Calculated properties

HSE06 gives Ca2VO4 (Pbam, #55) a calculated E_gap of 3.16 eV.

HSE06 gives Rb2GdThO3N (Pm, #6) a calculated E_gap of 3.07 eV.

HSE06+D3 predicts that ordered BSe0.5S0.5 (Cm, #8) has a calculated E_gap of 2.88 eV.

GW (G₀W₀@r2SCAN) predicts that GaSb (start: r²SCAN) has a calculated E_gap of 0.90 eV. Experimentally, it has a band gap of 0.7 eV (ZnS type, 298 K).

HSE06 predicts that Yb3SiO (Pnma, #62) has a calculated E_gap of 0.00 eV.

HSE06 predicts that Ca2TeSe (Fd-3m) has a calculated E_gap of 2.37 eV.

rev-vdW-DF2 predicts that Th2Te3 (I4/mmm, #139) has a calculated E_gap of 0.00 eV.

HSE06 gives pyrochlore Lu2Ge2O7 (Fd-3m, #227) a calculated E_gap of 5.19 eV.

HSE06 gives BaBeGeO4 (P63, #173) a calculated E_gap of 5.83 eV.

HSE06 gives ordered CaMg2As0.5P1.5 (P-3m1, #164) a calculated E_gap of 2.00 eV.

DD-RSH-CAM with spin-orbit coupling predicts that Cs2CaMgCl6 (Fm-3m, #225) has a calculated E_gap of 8.82 eV.

r²SCAN predicts that NbB (Pnma) has a calculated E_gap of 0.00 eV. As measured, NbB (B_f, Cmcm) has a band gap of 0 eV (a metal, no gap).

HSE06 gives PbO (P4/ncc, #130) a calculated E_gap of 2.67 eV. Measurements on PbO (α-PbO litharge, tetragonal, P4/nmm) find a band gap of 1.92 eV.

HSE06 gives NaCrTiO4 (P21/m) a calculated E_gap of 3.71 eV.

HSE06 predicts that RbK2SeF (Pna21, #33) has a calculated E_gap of 3.13 eV.

HSE06 predicts that ordered InAs0.75P0.25 (P-43m, #215) has a calculated E_gap of 0.65 eV.